Computed values

When neutral antisite gold on the hafnium sublattice (AuHf) in hafnium zirconium gold germanide HfZrAu₂Ge₄ [#99] (relative to the pure elements, supercell of 32 atoms) is calculated with PET-MAD-S 1.6 (machine-learned potential), the formation energy is 3.49 eV.
When a neutral aluminum vacancy (VAl) (site 1 of 6) in intermetallic TiNbW₂Al₁₂ [#47] (relative to the pure elements, supercell of 32 atoms) is calculated with PBEsol, the formation energy is 1.02 eV.
When a neutral In vacancy (site 2 of 3) in In3Al5PAs7 [Pm] (32-atom cell, from the pure elements) is calculated with r2SCAN+D4 (remark: doubtful), the formation energy is 3.88 eV.
We ran r2SCAN+D3(BJ) on a neutral iridium vacancy (VIr) (site 2 of 3) in lanthanum titanium iridium germanide La₂TiIr₄Ge₃ [#115] (relative to the pure elements, supercell of 30 atoms) (remark: doubtful: it includes the strain energy of another functional's geometry) and found that its formation energy is 1.95 eV.
When neutral antisite silicon on the tin sublattice (SiSn) in GeSi₃C₃Sn [#5] (relative to the pure elements, supercell of 32 atoms) is calculated with PBEsol, the formation energy is -0.97 eV.
When neutral antisite aluminum on the indium sublattice (AlIn) (site 2 of 3) in In₃Al₅N₆P₂ [#156] (relative to the pure elements, supercell of 64 atoms) is calculated with PBEsol, the formation energy is -2.76 eV.
We ran HSE06 on neutral antisite rhodium on the yttrium sublattice (RhY) in intermetallic Y₃Rh₂AgIn₃ [#157] (relative to the pure elements, supercell of 27 atoms) (remark: doubtful: it includes the strain energy of another functional's geometry) and found that its formation energy is 2.06 eV.
We ran WC on neutral antisite rhodium on the aluminum sublattice (RhAl) in intermetallic RhPtAl₂ [#65] (relative to the pure elements, supercell of 32 atoms) (remark: doubtful: it includes the strain energy of another functional's geometry) and found that its formation energy is 1.43 eV.
We ran PBEsol on a neutral As vacancy (site 1 of 2) in Sc5TiAs6 [C2/m] (36-atom cell, from the pure elements) and found that its formation energy is 3.12 eV.
When a neutral platinum vacancy (VPt) in intermetallic Ba₂PtPdGa₆ [#166] (relative to the pure elements, supercell of 40 atoms) is calculated with HSE06 (remark: doubtful: it includes the strain energy of another functional's geometry), the formation energy is 2.96 eV.
When a neutral bromine vacancy (VBr) in cesium indium bromide CsInBr₃ [#148] (relative to the pure elements, supercell of 30 atoms) is calculated with PBEsol, the formation energy is 2.10 eV.
When a neutral zinc vacancy (VZn) (site 1 of 2) in magnesium zinc oxide Mg₃Zn₄O₇ [#44] (relative to the pure elements, supercell of 28 atoms) is calculated with r2SCAN+D3(BJ)-ATM (remark: doubtful: it includes the strain energy of another functional's geometry), the formation energy is 6.49 eV.
When a neutral silicon vacancy (VSi) in gadolinium manganese silicide GdMnSi [#129] (relative to the pure elements, supercell of 24 atoms) is calculated with SevenNet-0 (machine-learned potential), the formation energy is 2.74 eV.
We ran PET-OMat-S (machine-learned potential) on a neutral As vacancy (site 1 of 2) in In5N2PAs2 [Cm] (30-atom cell, from the pure elements) and found that its formation energy is 0.63 eV.
When a neutral selenium vacancy (VSe) (site 1 of 8) in titanium tin platinum selenide TiSnPt₂Se₈ [#156] (relative to the pure elements, supercell of 36 atoms) is calculated with BEEF-vdW (remark: doubtful: it includes the strain energy of another functional's geometry), the formation energy is 1.71 eV.
When a neutral W-on-Al antisite in W5AlN6 [P3m1] (48-atom cell, from the pure elements) is calculated with PET-MAD-S 1.6 (machine-learned potential), the formation energy is 3.22 eV.